Calculated properties

| compound | space group | case | functional | remark | result |
|---|---|---|---|---|---|
| monoclinic AuPTe | Cm, no. 8 | uniaxial [010] strain of +2.4% | HSE06 | - | calculated E_gap 0.00 eV |
| triclinic C3H6N8 | P-1, no. 2 | 4 GPa | DSH | - | calculated E_gap 6.50 eV |
| vacancy-ordered double perovskite Cs2HfBr6 | Fm-3m | - | PBEsol | without LO-TO splitting | highest-frequency Γ mode without LO–TO splitting 199 cm⁻¹ |
| Ti3NbC2N2 | R-3m | at 9 GPa | PBEsol | - | DOS within ~0.2 eV of EF 0.350 states/eV per atom |